Computed values

| Formula | Space group | Theory | Remark | Mean electron effective mass [m_e] |
|---|---|---|---|---|
| Mg2In2Se3Te2 | P-3m1 | PBEsol+D3 | doubtful | 0.10 |
| Cs2Ba2AsSb | P4mm | r2SCAN | - | 0.30 |
| Ba4SnSiO8 | Pm | r2SCAN | - | 0.58 |
| LiCu2VS3Se | Cm | r2SCAN | doubtful | 2.91 |
| Y2S2Se | Immm | WC | - | 0.42 |
| GaInAl2O6 | P-3m1 | mBEEF | - | 0.31 |
| CsRbHgTe | F-43m | PBEsol | - | 0.31 |
| Y3BiS4Se2 | Pm | MGGAC | - | 0.77 |
| Y4Se3S3 | Pmc2_1 | PBEsol | - | 0.36 |
| KBeAs | P-6m2 | PBEsol | - | 0.47 |
| Mg2ScNbO6 | C2/m | r2SCAN | doubtful | 0.94 |
| Sr2Zn2O2SeTe | P3m1 | r2SCAN | - | 0.22 |
| Rb2MgI3Cl | Immm | LDA | - | 0.41 |
| Y3Sc2InN6 | C2/m | r2SCAN | doubtful | 0.35 |
| MgCdAt4 | I41/a | rVV10 | - | 0.15 |
| CdMg3S3Se | Pmm2 | WC | - | 0.21 |